Calculated properties

PBEsol predicts that HfZrMoTiO8 in P222, No. 16 (uniaxial strain ε = +1.6% along [010]) has a volume of 10.5 Å³/atom. r²SCAN+D3(BJ) gives HgBr2 in Cmc21 an electron effective mass of 0.40 m_e. PET-OMat-S (machine-learned potential) gives PtPd3 in Cmmm, No. 65 a volume of 15.3 Å³/atom. PET-OMat-S+D3(BJ) (machine-learned potential) predicts that SrCaS2O8 in R-3 (-0.8% uniaxial strain along [0001]) has a volume of 12.9 Å³/atom.